low quartz (SiO2), complex formed by a carbon-on-oxygen substitution and a fluorine-on-oxygen substitution, total magnetic moment 0 μB for q = +3 and 1 μB for q = +2 | HISS (remark: one charge is never the lowest (negative U); the pair isn't bound at some charges; an unsure charge correction; this method missed its lab check) | transition level above valence band (+3/+2): 1.70 eV | transition level below conduction band (+3/+2): 7.28 eV
Ti (space group P6_3/mmc, #194), freestanding 0.7-nm-thick (0001)-oriented thin film, 3-layer slab at 300 K, current in the [1-100] direction | PBEsol on rescaled r²SCAN geometries (remark: not checked against measurements; functionals differ widely on its moments) | ballistic conductance per width (Fermi level shifted by -0.2 eV): 9.13 G₀/nm | ballistic conductance per width (Fermi level shifted by -0.1 eV): 9.09 G₀/nm | ballistic conductance per width (Fermi level shifted by +0.1 eV): 11.0 G₀/nm | ballistic conductance per width (Fermi level shifted by +0.2 eV): 11.1 G₀/nm
amorphous In-Ga-Zn oxide (In:Ga:Zn = 1:1:4), O atom (bonded to 4 Zn; 3.35 Å from the defect) at interstitial H (charge +1; as a hydroxyl; nearest metals Zn at 2.4 Å, Zn at 2.4 Å, Zn at 2.5 Å, Zn at 2.7 Å and In at 2.7 Å) | HSE06 on r²SCAN geometries (remark: such values missed their lab check; a learned potential made the glass) | quadrupole coupling C_Q of ¹⁷O: 1.44 MHz
GaN, complex formed by a fluorine-on-nitrogen substitution and a zinc-on-gallium substitution, charge state -1 | r²SCAN | Bader charge of N (one atom 2.9 Å from the defect's centre): -1.61 e | Bader charge of N (one atom 3.0 Å from the defect's centre): -1.59 e | Bader charge of Ga (one atom 3.1 Å from the defect's centre): 1.63 e | Bader charge of Ga (one atom 3.3 Å from the defect's centre): 1.61 e | Bader charge of N (one atom 3.6 Å from the defect's centre): -1.62 e | Bader charge of Ga (one atom 3.6 Å from the defect's centre): 1.61 e
monoclinic ZrO2, arsenic-on-zirconium substitution, defects of charge -1 at 1 × 10²⁰ cm⁻³, no scattering by free electrons or holes | HSE06 (partly with r²SCAN force constants) + T-matrix and Boltzmann transport (remark: the same calculation in r2SCAN missed its lab check on dopants that give free carriers; the defect's scattering is probably a little low; the host's anharmonic force constants fit less well than usual) | mean phonon-defect scattering rate (8 THz): 110 ns⁻¹
ZnO, vanadium-on-zinc substitution, charge +1, spin 1, about C3v symmetry, nucleus: Zn with 4 O at 1.96 to 2.02 Å, 3.26 Å from the atom with the most spin, mean of 3 alike | r²SCAN on HSE06 geometries | quadrupole coupling eQVzz/h of ⁶⁷Zn: 9.39 MHz | net spin on the atom (in its Voronoi cell): 0.003 electrons
MnCl2(10-14) facet, reaction Mn(N2H4)2* + 2 Cl* → Mn vacancy + MnCl2(N2H4)2(g) at a top Mn atom (originally bonded to 5 Cl), 1.58 nm² slab cell | RPBE//r²SCAN+rVV10 (remark: not checked against measurements) | desorption energy of the etch product: 0.89 eV
the reaction SiCl4* → SiCl3* + Cl* on Ni/Si-terminated NiSi(111) precovered with 7.8 Ni per nm², 1.16 nm² cell | rev-vdW-DF2 (remark: this method missed its lab check on clean surfaces' barriers; DFT didn't follow the whole path) | activation barrier from the adsorbed reactant: 0.12 eV | energy of the transition state relative to the gas-phase reactant: -0.75 eV
isolated Zn adatom at the B-type step (triangular microfacet) on Rh(111) | transition-state theory on RPBE with PBEsol's prefactor (remark: the same calculation in r2SCAN+rVV10 missed its lab check on barriers) | rate per path of descending the step by a hop (25 °C): 2.1e+07 s⁻¹ | rate per path of descending the step by a hop (100 °C): 2.2e+08 s⁻¹ | rate per path of descending the step by a hop (250 °C): 3.2e+09 s⁻¹ | rate per path of descending the step by a hop (400 °C): 1.4e+10 s⁻¹
bare (10-10) face of AlN, surface Al atom (bonded to 3 N, and to N of the adsorbate; level with the adsorbate-free surface's top heavy atom; one of 2 alike) beside the adsorbed product of the step N2H4 → NHNH2* + H* (N2H4 dissociates at a bond to H), adsorption density 1.08 nm⁻² | HSE06 ΔSCF on r²SCAN+rVV10 geometries (remark: its lab check passed, but had no case like this; its calibration, in a metal, may not carry over; the product may have lower forms) | core-level Al 2p3/2 binding energy (from the vacuum level of the adsorbate-free surface, calibrated to one measured line): 77.72 eV
the reaction Mo(CH2CHCH2)Cp(CO)2* → Mo(cyclo[CCHCHCHCH])(CH2CHCH2)(CO)2* + H* on Mo(321) precovered with 10.8 NH per nm², 1.67 nm² cell | optB88-vdW//rev-vdW-DF2 (remark: the same calculation in rev-vdW-DF2 missed its lab check on clean surfaces' barriers; an adsorbed state may be short-lived; it may split as it lands; the barrier may be far too high, as the top wasn't joined to the reactant; no saddle, as the path falls straight to the products) | energy of the proposed path's top above the adsorbed reactant: 0.74 eV
SiC (space group F-43m), F on C's site at the C core of the 90° Shockley partial, Burgers vector 1/6⟨112⟩, line along ⟨110⟩, glide plane (111), core structure: glide set, with the double-period reconstruction, one defect per 12.3 Å of line | r²SCAN (remark: this method missed its lab check in Si; an electronic state is unsure) | binding energy to the dislocation (positive if they attract, Fermi level 0.52 eV above the valence band): 3.13 eV | binding energy to the dislocation (positive if they attract, Fermi level 1.72 eV above the valence band): 3.62 eV
amorphous Ga-Zn mixed oxide with a molar Ga-to-Zn ratio of 1:5, O atom (bonded to 4 Zn; 2.91 Å from the defect) at an O vacancy holding one H (charge -1; as H on metal; the missing O was bonded to 5 Zn; nearest metals Zn at 2.0 Å, Zn at 2.0 Å, Zn at 2.2 Å, Zn at 2.4 Å and Zn at 2.5 Å) | HSE06 on r²SCAN geometries (remark: such values missed their lab check; a learned potential made the glass; it may ionize in a larger cell; metals trap two of the electrons, and in HSE06 such forms are almost never as stable as charge +1; the sign means little, as η is near 1) | quadrupole coupling C_Q of ¹⁷O: -3.32 MHz
an adlayer of atomic B on Ir(100), 1.19 nm² cell | optB88-vdW//rev-vdW-DF2 (remark: the surface itself rearranges) | mean formation energy per adsorbate (15.9 per nm², against BH3(g) and H2(g)): -1.63 eV | mean formation energy per adsorbate (20.1 per nm², against BH3(g) and H2(g)): -1.52 eV | mean formation energy per adsorbate (23.5 per nm², against BH3(g) and H2(g)): -1.15 eV
CuAl2 (space group I4/mcm, #140), freestanding 0.8-nm-thick (100)-oriented thin film, ordered hydrogen adsorption at 3.5 atoms/nm² on the upper face of a slab of 8 atomic planes, each side ending in Al initially 1.09 Å from the Al plane beneath | PBEsol on rescaled r²SCAN geometries | density of states at the Fermi level (per atom of the conductor): 0.353 states/(eV atom)
interstitially incorporated Ir in amorphous LaAlO3, net charge -1, Fermi energy at midgap, cell average over ground-state sites | HSE06 on r²SCAN geometries (remark: not checked against measurements; a learned potential made the glass) | solution energy (against a free Ir atom): -2.57 eV
the transition state of the gas-phase ligand exchange RhF6 + BCl3 → RhClF5 + BCl2F, quartet path | ωB97X-D3(BJ) | magnitude of the imaginary frequency: 96 cm-1 | total Hirshfeld charge on the first reactant's atoms: -0.25 e | net spin population on the first reactant's atoms: 2.00
amorphous Ga-Zn mixed oxide with a molar Ga-to-Zn ratio of 5:1, O atom (neighbours Ga at 1.84 Å (which has 4 O), Ga at 1.84 Å (3 O), Zn at 1.89 Å (4 O); 2.61 Å from the defect) at an O vacancy holding one H (charge -1; as H on metal; the missing O was bonded to 3 Ga; nearest metals Ga at 1.8 Å, Ga at 1.8 Å, Ga at 1.9 Å, Zn at 3.6 Å and Ga at 3.6 Å) | HSE06 on r²SCAN geometries (remark: such values missed their lab check; a learned potential made the glass; metals trap two of the electrons) | quadrupole coupling C_Q of ¹⁷O: 4.59 MHz | field-gradient asymmetry η: 0.58
amorphous In-Ga-Zn oxide (In:Ga:Zn = 3:1:1), Ga atom (bonded to 4 O; 3.29 Å from the defect) at an O vacancy (charge +2; the missing O was bonded to 2 In and 1 Ga; nearest metals Ga at 1.7 Å, In at 2.1 Å, In at 2.3 Å, In at 3.2 Å and Ga at 3.3 Å) | LAK on r²SCAN geometries (remark: such values missed their lab check; a learned potential made the glass) | quadrupole coupling C_Q of ⁷¹Ga: -25.1 MHz
individual B atom on a defect-free, free-standing trigonal prismatic (1H) MoS2 monolayer | r²SCAN+rVV10 (remark: barely checked against measurements) | binding energy (at its deepest site, against the free atom, positive if bound): 2.79 eV
As2Se3 glass, reaction Se-Se + H2 → Se-H + H-Se of one molecule with one Se-Se bond, at one 2.37 Å bond picked for a low product, with the attacked Se bonded to 1 Se and 1 As, and the leaving Se to 1 Se and 1 As at an angle of 97° to the bond | PBE0-D3(BJ) on r²SCAN+rVV10 geometries (remark: a learned potential made the glass) | calculated gap of the cell at Γ (before the molecule comes): 2.58 eV | calculated gap of the cell at Γ (with the molecule beside it, before it reacts): 2.55 eV | calculated gap of the cell at Γ (at the transition state): 2.29 eV | calculated gap of the cell at Γ (in the product): 2.52 eV
[Ga(C8H4O4)(H2O)4]⁺(aq), octahedral, singlet, ligand bound by 2 carboxyl O; ligand, in any protonation state: phthalate | ωB97M-V/SMD//B3LYP-D4 with no outer waters | Wiberg bond order from Ga to the ligand's carboxyl O: 0.50 | lowest Wiberg bond order from Ga to water: 0.36 | highest Wiberg bond order from Ga to water: 0.37
otherwise H-covered Ge(001)-2×1, reaction AsCl3(g) → AsCl2* + Cl* (dissociative adsorption) at the two atoms of one dimer (bare Ge and bare Ge), 2.56 nm² cell | rev-vdW-DF2//r²SCAN+rVV10 (remark: r2SCAN+rVV10 missed its lab check on barriers; a barrierless path may exist) | activation barrier (from the adsorbed state): 0.02 eV | transition-state energy (relative to the separated reactants): -0.54 eV | reverse barrier: 1.54 eV | overall barrier (largest rise from any state to a later one): 0.02 eV
gaseous GaF3(thf), name: trifluoro(tetrahydrofuran)gallium | binary-encounter-Bethe (BEB) theory on G0W0 levels//ωB97X-D3(BJ) (remark: not checked against measurements) | electron energy at the peak of the ionization cross section: 96 eV